Computed values

Q: What does RPBE on rescaled PBEsol geometries give for cleavage fracture on a (0001) plane decorated with P_Co substitutional defects in Co (cobalt) (P6_3/mmc) (4.78 P atoms/nm² (1 per 4 primitive surface cells), charge-neutral supercell, cleaved between atomic layers 1.98 Å apart) (remark: not checked against measurements)?
A: The Griffith work of fracture after relaxation (both fracture surfaces together) is 3.08 J/m2.

Q: What does rev-vdW-DF2 give for CO2 adsorbed on the Si-terminated NbSi2(10-12) surface (remark: this method missed its lab check; the surface itself rearranges; some starts fell apart, so it may be short-lived)?
A: The adsorption energy E_ads (negative = bound) is -0.56 eV and the E_form (ref. H2O(g), CH4(g), H2(g)) is 1.42 eV.

Q: What does r²SCAN + Boltzmann transport with a constant relaxation time give for SrAg2 (Imma) (r2SCAN-relaxed structure, a < b < c) (remark: this method missed its lab check on Hall coefficients for a constant mean free path)?
A: The ordinary R_H (B ∥ a, B → 0, 295 K) is -4.49 ×10⁻¹⁰ m³/C, the low-field ordinary Hall constant at 295 K for a field applied along the b direction (positive if hole-like) is -2.90 ×10⁻¹⁰ m³/C, the 295 K low-field ordinary Hall coefficient (B along c, electrons negative, holes positive) is -1.83 ×10⁻¹⁰ m³/C and the orientation-averaged normal Hall coefficient at 295 K (low field, negative for n-type conduction) is -3.07 ×10⁻¹⁰ m³/C.

Task: estimate the B2GP-PLYP-D3(BJ)//ωB97X-D3(BJ) result for gaseous SiCp (name: (cyclopentadienyl)silicon) (remark: not checked against measurements).
Answer: ionisation energy (vertical) 5.84 eV and adiabatic ionization energy 4.94 eV

Task: estimate the HSE06 hybrid DFT result for a vacancy of Hf in monoclinic HfO2 (P21/c) (net spin 1 μB at charge -1 and 0 μB at charge -2, in a metastable form at charge -1) (remark: one charge is never the lowest (negative U)).
Answer: mass-weighted displacement ΔQ between charge states -1 and -2 4.25 amu^½ Å and ΔR_max between charge states -1 and -2 0.34 Å

Q: What does rev-vdW-DF2 give for Al(EtCp) adsorbed on Al/Ni-terminated NiAl(110) (remark: this method missed its lab check)?
A: The adsorption energy E_ads (negative = bound) is -2.55 eV and the formation energy relative to Al(s), CH4(g) and H2(g) is 5.31 eV.

Task: estimate the TASK on r²SCAN geometries result for InGaZnO4 (R3m) with H on 6.25% of the O sites (3.1×10²¹ cm⁻³) (crystal with Ga and Zn in separate layers, periodic array of neutral dopants, site beside 1 Ga and 3 Zn, at the undoped r2SCAN lattice, no spin-orbit coupling) (remark: the same calculation in HSE06 missed its lab check).
Answer: computed change in E_g on adding as many electrons to the undoped host in jellium -0.074 eV, optical band gap widening (undoped host, same electron concentration, jellium background) 1.866 eV, optical effective mass m*_opt of the dopant-free host with as many extra electrons and a uniform neutralizing background 0.649 m₀ and bare plasma energy of the jellium-doped host at the same electron density 2.55 eV

Q: What does r²SCAN+rVV10 give for the reaction Ta-O + H2 → Ta-H + H-O of one molecule with one Ta-O bond in amorphous-phase Ta2O5 (one bond chosen as representative, 1.95 Å long, coordination 6 O at the attacked Ta and 2 Ta at the leaving O, angle at that O 145°) (remark: barely checked against measurements; a learned potential made the glass; other bonds change too; probably about 0.2 eV too low, to judge by coupled cluster on molecules; the search is unsure in glasses with a metal; reducing the cations instead may be far more favourable; the attacked bond doesn't fully break; a higher saddle may lie on the way; the search may have missed a lower form)?
A: The ΔE‡ (relative to the separated gas molecule and glass) is 1.48 eV and the energy barrier relative to the most stable pre-reaction complex at the bond is 0.68 eV.

Task: estimate the ωB97M-V//ωB97X-D3(BJ) result for gaseous RuMeCl3⁻ (anion of: trichloro(methyl)ruthenium) (remark: a ground state's spin is unsure).
Answer: ground state multiplicity M 2

Q: What does scalar-relativistic r²SCAN give for an isolated Sc⁰–Y⁰ atom pair (lowest-lying electronic state obtained)?
A: The energy spacing of the two most stable electronic configurations identified at an interatomic distance of 0.6 Å is 0.21 eV, the energy spacing of the two most stable electronic configurations identified at an interatomic distance of 0.7 Å is 0.67 eV, the energy spacing of the two most stable electronic configurations identified at an interatomic distance of 0.8 Å is 0.01 eV, the energy spacing of the two most stable electronic configurations identified at an interatomic distance of 0.9 Å is 0.94 eV, the energy spacing of the two most stable electronic configurations identified at an interatomic distance of 1 Å is 0.67 eV and the energy spacing of the two most stable electronic configurations identified at an interatomic distance of 1.1 Å is 0.80 eV.

Q: What does ωB97M-V//ωB97X-D3(BJ) give for gaseous TiCl3(OPh) (name: trichloro(phenoxo)titanium) (remark: not checked against measurements)?
A: The ionisation energy (vertical) is 9.04 eV, the adiabatic ionization energy is 8.54 eV, the VEA is 2.01 eV and the adiabatic electron affinity (AEA) is 2.74 eV.

Task: estimate the rev-vdW-DF2 result for NiCp2 adsorbed on Si-terminated NiSi2(111).
Answer: nearest-neighbour C_ads–Si_surf distance 2.00 Å, longest nickel-carbon bond length in the adsorbate 2.14 Å and max. C-C bond length (adsorbate) 1.59 Å

Q: What does LAK give for Zr2Si (dizirconium silicide) (I4/mcm) (r2SCAN-optimized geometry)?
A: The ballistic conductance per unit area across the (001) plane is 0.509 ×10¹⁵ S/m², the ballistic conductance per unit area across the (100) plane is 0.282 ×10¹⁵ S/m², the ballistic conductance per unit area across the (110) plane is 0.280 ×10¹⁵ S/m², the ballistic conductance per unit area across the (101) plane is 0.446 ×10¹⁵ S/m² and the ballistic conductance per unit area across the (111) plane is 0.408 ×10¹⁵ S/m².

Task: estimate the DFT (PBEsol) result for Be and Sn co-doped wurtzite AlN (25% and 25% of cation sites, respectively) (relaxed lattice parameters and positions (zero stress), one Al24Be12Sn12N48 SQS, no configurational averaging) (remark: the same calculation in r2SCAN+rVV10 missed its lab check).
Answer: electromechanical coupling coefficient k_t² 7.0 %

Q: What does HSE06 hybrid DFT give for a vacancy of Si in beta-Si3N4 (P63/m) (charge 0, spin 1, about Cs symmetry, nucleus: N with 3 Si at 1.74 Å, 2.79 Å from the atom with the most spin, mean of 2 alike)?
A: The ¹⁴N principal hyperfine coupling constant (smallest in magnitude) is 1.23 MHz, the principal component of A(¹⁴N) with the second-largest magnitude is 1.28 MHz, the principal ¹⁴N hyperfine coupling constant of largest magnitude is 3.85 MHz and the part of the ¹⁴N hyperfine constant a_iso due to core-electron spin polarization is -0.77 MHz.

Q: What does r²SCAN with HSE06 band edges give for F on the O site in HfZrO4 (HZO) (P-1) (chemically ordered alloy, 2i lattice site, neighbour shell of 1 Hf, 2 Zr and 1 O with mean radius 2.20 Å, chemical potential limit most favourable to the defect (F: -4.97 eV, O: -5.42 eV, pure elements taken as zero)) (remark: not checked against measurements)?
A: The formation energy (charge +1, Fermi level at VBM) is -4.17 eV and the defect formation enthalpy with the Fermi energy at midgap is -1.49 eV.